Q: What does LDA give for the (100) surface of Y2Sb in P4/nmm (11.0 Å film)?
A: The work function is 3.53 eV.

Q: What does r²SCAN give for a neutral O interstitial in Mn3PtN in P-4m2 (40-atom cell)?
A: The largest shift of a host atom is 0.230 Å.

Q: What does r²SCAN give for a (010)-oriented Al2 Ga2 P1 Sb3 surface in Cm, no. 8 (film thickness 4.2 Å)?
A: The surface energy is 0.51 J/m2.

Task: estimate the r²SCAN result for Rb3KSn2I12 in P1.
Answer: density 4.300 g/cm³, mean distance to the nearest neighbour 3.067 Å, lattice constant a 8.140 Å, lattice constant b 8.326 Å, lattice constant c 11.71 Å and mean distance from K to its 8 nearest neighbours 3.786 Å

Task: estimate the r2SCAN+rVV10 result for a neutral vacancy on the boron sublattice (V_B) in B2 C2 Mg1 in Pnnm, no. 58 (60-atom host supercell).
Answer: net spin moment of the cell 1 μB and largest spin moment on one atom 0.233 μB

Task: estimate the vdW-DF3-opt2 result for Se1 Te1 V3 in Cmcm, no. 63 (remark: doubtful: it includes the strain energy of another functional's geometry).
Answer: energy of mixing from V3Te2 and V3Se2 in the I4/mmm structure 1.041 meV/atom

Q: What does SOGGA give for Pb2 Se2 Sn1 Te2 Zn1 in P-1, no. 2?
A: The density of states within about 0.4 eV of the Fermi level is 0.198 states/eV per atom.

Task: estimate the HSE06+D3(BJ) result for a nanosheet of ordered SnSe1.5Te0.5 in Pmn2_1, no. 31 (N = 2 layers).
Answer: calculated band gap 0.55 eV